tetragonal W$_{7}$Nb (space group P4/mmm) by r²SCAN → phonon-limited basal-plane resistivity at 300 K 5.471 μΩ·cm, phonon resistivity ρ$_{ph}$ parallel to c at T = 300 K 5.651 μΩ·cm, total EPC strength λ 0.189, electron mean free path at 300 K 24.43 nm
tetragonal ordered Cd$_{0.25}$Hg$_{0.5}$Zn$_{0.25}$Te (space group P$\bar{4}$m2), under biaxial strain of +2% in the (110) plane by r2SCAN+rVV10+SOC (remark: doubtful: the gap is so narrow that the bands may be crossed or inverted) → computed electronic band gap 0.1 eV
tetragonal ordered In$_{0.2}$Ga$_{0.8}$As (space group I$\bar{4}$) by PET-OMAD-S (machine-learned potential) → bulk modulus K 61 GPa
AuNiSb2 (space group P-3m1) by SevenNet-0 (machine-learned potential) → lowest zone-centre optic mode frequency (negative when imaginary) 39.44 cm-1
PdAgSn4 (space group P4/mmm) by HSE → average DOS within approximately ±0.4 eV of the Fermi level 0.385 states/eV per atom
rhombohedral ordered TiPdGe$_{0.5}$Si$_{0.5}$ (space group R3m) by DFT-LDA → enthalpy of formation -0.7 eV per atom
In3PAs2 (space group Imm2) by MVS → average electron effective mass 0.09 m_0
CaSnO3 (space group R-3), -1% uniaxial strain along [11-20] by rigid-ion Morse (force field) → lowest zone-centre optic mode frequency (negative when imaginary) 175.8 cm-1
ZrRh3 (space group Pm-3m), on the lattice of TiRh3 by r²SCAN → average nearest-neighbor distance 2.702 angstrom, avg. NN distance at the Zr site (12 neighbors) 2.702 angstrom
rhombohedral InCdSbSe (space group R3m) by PET-OMAD-S (machine-learned potential) → VRH shear modulus G 19.15 GPa, Young's modulus E in the Hill approximation 50.14 GPa, single-crystal elastic constant C11 74.33 GPa, single-crystal elastic constant C12 31.21 GPa, single-crystal elastic constant C13 26.22 GPa, single-crystal elastic constant C33 78.01 GPa
cubic ordered Cd$_{0.25}$Zn$_{0.75}$O (space group P$\bar{4}$3m) by GGA-PBEsol → VRH shear modulus G 31.20 GPa, Young's modulus E in the Hill approximation 86.83 GPa, single-crystal elastic constant C11 154.8 GPa, single-crystal elastic constant C12 122.9 GPa, single-crystal elastic constant C44 48.83 GPa
1T-GeTe2 (space group P-3m1) by r2SCAN+rVV10 → V/N 27 Å³ per atom
tetragonal ordered Ba$_{0.8}$Ca$_{0.2}$Te (space group I4/mmm), under biaxial strain of +2.4% in the (110) plane by PBE0 → computed minimum direct band gap 2.993 eV, strain energy 10.99 meV per atom, average of the two in-plane principal stresses (tension taken as positive) 1.647 GPa
TiAuZn (space group P63/mmc) by GGA-PBEsol (remark: without LO-TO splitting) → highest Γ-point phonon frequency 259 cm-1
hexagonal InPdO$_{2}$ (space group P6$_{3}$/mmc) by AM05 → average DOS within approximately ±0.2 eV of the Fermi level 0.196 states/eV per atom
CsKS (space group R-3m) by GGA-PBEsol (remark: doubtful) → orientationally averaged effective hole mass (harmonic average) 3.005 m_0